Computed values

* underdense amorphous InGaZnO4 of density 5.24 g/cm³, 11 non-hydroxyl O atoms (those within 4 Å of the defect) at interstitial H (charge +1; as a hydroxyl; nearest metals Zn at 2.6 Å, Zn at 2.6 Å, In at 2.8 Å, In at 2.9 Å and Ga at 3.2 Å): r2SCAN (remark: not checked against measurements; a learned potential made the glass; without the cell's charged background, about 0.2 eV higher per unit of positive charge) initial-state contribution to the mean oxygen 1s binding-energy shift from the same atoms in the absence of the defect 0.10 eV
* gas-phase dissociative electron attachment e⁻ + Al(iBu)Cl2 → AlCl2⁻ + iBu: PBE0-D3(BJ)//ωB97X-D3(BJ) (remark: not checked against measurements) thermodynamic energy threshold E_thr at 0 K 1.04 eV
* gaseous HfCl(NH2)3⁺, doublet, cation of: triamidochlorohafnium: ωB97X-D3(BJ) internuclear separation R(Hf–Cl) 2.313 Å, min. Hf-N distance (centre to ligand) 1.988 Å, maximum centre-to-ligand Hf–N distance 2.097 Å, smallest angle between Hf–Cl and Hf–N bonds at the same Hf atom 114 degrees, widest angle at hafnium between Hf–Cl and Hf–N bonds 119 degrees, narrowest N–Hf–N angle 79 degrees
* a-Si3N4 with 4.3 NH2/nm² and 4.3 NH/nm², reaction N-H* + Ru(EtCp)(NC4H4) → N-Ru(EtCp)* + pyrrole (Ru(EtCp)(NC4H4) = (ethylcyclopentadienyl)(pyrrolyl)ruthenium) at a full inhibitor layer of acetic acid (bound by AcOH + NH2* → C2H3O2* + NH3; 4.3 per nm²), less one molecule per cell,, simulation cell cross-section 1.16 nm²: optB88-vdW//r²SCAN+rVV10 (remark: not checked against measurements; its edge-sharing tetrahedra may be unusually reactive; one patch of a glass that a learned potential made; the slab has a lower form) transition-state energy relative to the separated reactants 0.80 eV, barrier height measured from the adsorbed state 2.04 eV, increase in TS energy caused by the inhibitor, relative to the uninhibited surface, each at its best site 0.75 eV, energy of the adsorbed products relative to the separated reactants 0.69 eV, ΔE_rxn (separated reactants → separated products) 1.81 eV
* Mo(110) (clean surface), tetrakis(dimethylamido)zirconium adsorbed, simulation cell cross-section 1.12 nm²: r²SCAN+rVV10 (remark: crowded by its periodic images) d(Zr_ads–Mo_surf), shortest 2.96 Å, d(N_ads–Mo_surf), shortest 2.27 Å, percentage elongation of the most stretched Zr-N bond of the adsorbate 8 %, Bader charge of the adsorbate -0.47 e
* H3O⁺-promoted hydrolysis of the Si–N bond of the Si3N4 model cluster SiH(OH)2-NHSiH3 in water, 3 additional explicit water molecules, 1 M etchant, associative mechanism: DLPNO-CCSD(T)/CBS//B3LYP-D4 plus ωB97M-V/SMD solvation (remark: this method missed its lab check; the vibrations don't confirm a saddle; ωB97M-V's Si-N barriers are far below those from measured etch rates) overall free-energy barrier ΔG‡ (25 °C, largest climb from the reactants or any earlier minimum) 40.6 kJ mol⁻¹, log10 of the reaction rate per bond in 1/s from the Eyring equation at 25 °C with 1 M etchant 5.7
* 6-monolayer-thick MoSe2 film with AbA/BcB/CaC/AbA/BcB/CaC stacking order, registry given bottom first, anions in caps: rev-vdW-DF2 with spin-orbit coupling (remark: not checked against measurements) valence band maximum at the Γ point with respect to the top-surface vacuum level -5.288 eV, layer 1 character of the valence-band maximum (bottom layer = 1) 0.00 %, layer 2 character of the valence-band maximum (bottom layer = 1) 0.00 %, layer 3 character of the valence-band maximum (bottom layer = 1) 5 %, layer 4 character of the valence-band maximum (bottom layer = 1) 25 %, layer 5 character of the valence-band maximum (bottom layer = 1) 50 %
* Si0.5Ge0.5(100)-(2×1), with one H on each dimer atom, surface Si atom (bonded to H, Si and Ge, and to Si of the adsorbate; 0.1 Å above the adsorbate-free surface's top heavy atom) beside reacted SiCl2 (inserted into a surface Ge-Si bond), coverage 0.82 per nm²: r²SCAN on r²SCAN+rVV10 geometries (remark: one random arrangement of the alloy; other products may be lower) Bader atomic charge q(Si) in the electronic ground state 0.80 e, Bader charge on Si in the core-hole state, including the charge of the hole -0.53 e
* H-passivated Si(100)-2×1 with each dimer atom bonded to one H, dicarbonyl(cyclopentadienyl)(ethyl)ruthenium adsorbed, simulation cell cross-section 1.18 nm²: optB88-vdW//r²SCAN+rVV10 (remark: not checked against measurements) energy of molecular adsorption, with negative values meaning bound -0.68 eV
* an O vacancy in amorphous In-Ga-Zn oxide (In:Ga:Zn = 1:3:2), 168-atom sample no. 2, Fermi level at the conduction band minimum, against ½O2: HSE06 (relaxed in HSE06) (remark: a learned potential made the glass; not checked against measurements; corrected for the glass's own relaxation) formation energy at the most stable site in charge state +2 2.61 eV
* YBr(NH2) + Br⁻ channel of DEA to gaseous YBr2(NH2): ωB97M-V//ωB97X-D3(BJ) (remark: not checked against measurements) thermodynamic energy threshold E_thr at 0 K 1.52 eV
* SiMe3(NMe2) adsorbed on bare cubic TaN(100), distorted, coverage 0.65 per nm², reacted: split into SiC3H9 (on N) and C2H6N (on Ta), 1 Si-N bond opened: rev-vdW-DF2 (remark: the same calculation in r2SCAN+rVV10 missed its lab check; the thin slab distorts; the surface is metastable, as it has a lower form; other products may be lower) reactive adsorption energy from the gas (negative if exothermic) -1.17 eV
* unsupported 3-cation-layer (111) slab cleaved from ferroelectric o-ZrO2 (Pca21), polarization along c, 1 OH⁻ adsorbed on the positive surface and 1 H⁺ on the negative surface per 46 Å² cell: r²SCAN+rVV10 (remark: not checked against measurements) average bond length in cation layer 1 from the positive polar surface 2.150 Å, average bond length in cation layer 2 from the positive polar surface 2.147 Å, average bond length in cation layer 3 from the positive polar surface 2.126 Å
* gas-phase reaction SeMe(CF3) → SeMe + CF3: PBE0-D3(BJ) Se-C bond distance to the departing ligand in the reactant complex 1.949 Å, total Wiberg-Mayer bond order to the leaving ligand 0.96, relaxed bond force constant k_relaxed for the bond that dissociates 260 N/m, Bader fragment charge of the leaving ligand before dissociation -0.25 e, vertical bond dissociation energy, electronic energy only 291 kJ mol⁻¹
* Cl_O in amorphous Ga-Zn oxide (Ga:Zn = 2:1), charge -1, as a chloride ion, with two electrons trapped near it, with Cl bonded to Ga at 2.18 Å: r2SCAN (remark: a learned potential made the glass) wavenumber of the highest harmonic normal mode of the defect in a frozen host 348 1/cm, atoms-in-molecules (AIM) charge on that chlorine atom -0.65 e
* Na adatom on freestanding 1H-MoS2 (monolayer, ε = 2% biaxial tension) with one S vacancy on each side, nearest to each other: r²SCAN+rVV10 (remark: not checked against measurements) ΔE‡ for passage through the sheet, relative to the landing site 4.81 eV
* NbP [I41md], self-supporting film (orientation (112), thickness 0.66 nm), 6 atomic planes, top and bottom surfaces differ, upper one terminated by Nb: r2SCAN (remark: magnetic here, unlike the bulk, perhaps spuriously; functionals differ widely on its moments) Fermi-level DOS per atom 0.345 states/(eV atom)
* dissociative electron attachment to gas-phase InF2I yielding InF2⁻ + I: r²SCAN-D4//ωB97X-D3(BJ) (remark: not checked against measurements) thermodynamic energy threshold E_thr at 0 K -0.50 eV
* a-HfO2, reaction Hf-O + H2O → Hf-OH + H-O of one molecule with one Hf-O bond, at one 1.92 Å bond picked for a low transition state and for a low product, with the attacked Hf bonded to 7 O, and the leaving O to 2 Hf at an angle of 113° to the bond, with the molecule beside it, before it reacts: r²SCAN+rVV10 (remark: a learned potential made the glass; other bonds change too) atoms-in-molecules (AIM) charge on the Hf undergoing attack 2.62 e, leaving O Bader charge -1.24 e, net atomic charge of the molecule's O from Bader analysis -1.33 e, Bader effective charge of the H atom that undergoes transfer 0.66 e
* SiCl4_ads → SiCl3_ads + Cl_ads step on the Ru/Si-terminated surface of CsCl-type RuSi(110): harmonic transition-state theory on rev-vdW-DF2 (remark: this method missed its lab check on barriers; DFT didn't follow the whole path) decadic logarithm of the forward rate coefficient in s⁻¹ at 200 °C 5.7, decadic logarithm of the forward rate coefficient in s⁻¹ at 300 °C 6.9, decadic logarithm of the forward rate coefficient in s⁻¹ at 400 °C 7.7, 300 °C reverse rate constant per site at unit coverages, log10(k/s⁻¹) -2.6, log10 of the reaction probability per incident gas molecule at 300 °C -5.5
* polar orthorhombic (Pca21) ZrO2 with Ti on 6.25% of the cation sites, (111) film at -2% biaxial strain, one quasi-random Zr30Ti2O64 cell, single domain, axis 1 the long one and 3 along the polarization as counted from fluorite: r2SCAN (remark: not checked against measurements) C11 386 GPa, C22 390 GPa, C33 374 GPa, C23 126 GPa, C13 113 GPa, C12 153 GPa
* zinc-blende GaAs, Ti_Ga, spin magnetic moments of 0 and 1 μB in charge states +1 and 0, respectively: r2SCAN (remark: such energies were too low in their lab check) photon energy of vertical emission on electron capture at charge +1, if radiative 0.48 eV, optical ionization energy (vertical) for electron detrapping from charge 0 0.68 eV, Eem for hole capture at q = 0 (vertical, if radiative) 0.28 eV, vertical photoionisation energy for hole release from charge state +1 0.48 eV
* CH3NH2* → CH3NH* + H* on the Si-terminated Mo3Si(110) surface: optB88-vdW//rev-vdW-DF2 (remark: the same calculation in rev-vdW-DF2 missed its lab check) Ea from the adsorbed reactant 1.43 eV, transition-state energy referenced to the vapor-phase reactant 0.13 eV
* Si52N56H16 supercell representing Si-rich amorphous SiN:H with 13 at% H, reaction Si-H + HF → Si-F + H2 of one molecule with one Si-H bond, one site selected for low TS energy, d(Si–H) = 1.47 Å, attacked Si with 1 H and 3 N neighbors, leaving H with 1 Si: rev-vdW-DF2 on r²SCAN+rVV10 geometries (remark: not checked against measurements; the glass is a bond-switching model) initial-state energy (molecule next to the bond) referenced to the free gas and the bare glass 0.93 eV
* TaO(OH)2-NHTaO(OH)2 + HF2⁻ reaction in water (Ta–N cleavage, cluster model of an oxidized Ta nitride surface), 3 added explicit waters, c(etchant) = 1 mol/L, via initial addition of the new group to the metal: r²SCAN-D4/SMD//B3LYP-D4 (remark: this method missed its lab check; the metal has fewer neighbors than in many solids, so may react far more easily than its film; the metal may hold too few waters; ωB97M-V's barriers on metals are below measured ones; forms with a further bridge, which can be much lower, were left out) overall free-energy barrier ΔG‡ (25 °C, largest climb from the reactants or any earlier minimum) 45.6 kJ mol⁻¹, log10 of the reaction rate per bond in 1/s from the Eyring equation at 25 °C with 1 M etchant 4.8
* Cu replacing one Ni atom at a depth of 3.8 Å in Ni-terminated δ-Ni2Si(100), lattice constants ordered b < a < c: rev-vdW-DF2 Cu height above the topmost atoms of the clean surface -3.78 Å, Δr(Cu) relative to the lattice site 0.03 Å, minimum Cu–Si interatomic distance 2.36 Å, minimum Cu–Ni interatomic distance 2.53 Å, q_Bader(Cu) -0.13 e, max. host atom displacement 0.09 Å
* ordered Hf0.5Zr0.5O2 [Pc], W_Hf-H_i associate, alloy with ordered site occupancies, energetically preferred defect structure taken separately for each charge: DD-r²SCAN (remark: not checked against measurements) trace of the relaxation volume tensor for q = -1, EF at the VBM 3.2 Å3, relaxation volume in charge state -1 with the Fermi level at the conduction band minimum 1.1 Å3
* α-cristobalite SiO2(101) with 4.9 Q³ silanols/nm², N atom (in a molecule with no bond to the surface; bonded to 2 C and Si; accepting an H bond from O) of intact adsorbed SiMe2(NMe2)2, surface concentration Γ = 0.61 nm⁻²: HSE06 ΔSCF on r²SCAN+rVV10 geometries (remark: its lab check passed, but had no case like this) N 1s binding energy (referenced to the vacuum level of the adsorbate-free surface, calibrated to one measured line) 404.45 eV
* bare C54-TiSi2(001) substrate against an amorphous SiO2 substrate with 4.1 × 10¹⁴ OH/cm², initial uptake of tricarbonyl(trimethylenemethane)ruthenium after the inhibitor trimethoxy(propyl)silane (100 Pa; a full layer wherever it stays), 10 Pa precursor partial pressure: transition-state theory on r²SCAN+rVV10 (no better than guessing on published processes) (remark: this method missed its lab check on sticking probabilities; first steps on ideal surfaces, not a film's selectivity; one patch of a glass that a learned potential made; the limits are for a further step that takes 1 s or no time; the reference surface relaxed to a lower form; the slab has a lower form; this approach missed its lab check on selectivity; uptake on TiSi2(001) is rough) lower bound on log10 of the TiSi2(001):SiO2 uptake-rate ratio at 150 °C 4.1, lower bound on log10 of the TiSi2(001):SiO2 uptake-rate ratio at 250 °C 7.3, lower bound on log10 of the TiSi2(001):SiO2 uptake-rate ratio at 350 °C 7.0, log10(r_TiSi2(001)/r_SiO2) upper bound (150 °C) 7.0, log10(r_TiSi2(001)/r_SiO2) upper bound (250 °C) 8.8, log10(r_TiSi2(001)/r_SiO2) upper bound (350 °C) 10.3
* the sublimation 1/2 Zn2(C9H18NO)2(Et)2(s) → ZnC11H23NO(g) (C9H18NO has SMILES CC1(C)CCCC(C)(C)N1[O-]), molecular crystal, space group C2/c, 2 formula units per primitive cell: r²SCAN-D4//rev-vdW-DF2 (remark: the same calculation in rev-vdW-DF2 missed its lab check on differences between like compounds) static sublimation energy without vibrational contributions 125.5 kJ mol⁻¹, sublimation enthalpy at 298 K, estimated as the static lattice energy magnitude minus 2RT 120.6 kJ mol⁻¹
* gaseous GeMe3(NEtMe)⁺, doublet, cation of: (ethylmethylamino)trimethylgermane: ωB97X-D3(BJ) distance between the central Ge atom and a coordinating C atom 1.928 Å, internuclear separation R(Ge–N) 1.981 Å, narrowest C–Ge–C angle 115 degrees, ∠(C–Ge–C)_max 116 degrees, smallest angle between Ge–C and Ge–N bonds at the same Ge atom 102 degrees, widest angle at germanium between Ge–C and Ge–N bonds 105 degrees
* CaF2-type CoSi2, diffusion of the B_Si-V_Si complex, path: the lowest for long-range travel: RPBE (remark: not checked against measurements) E_mig 1.21 eV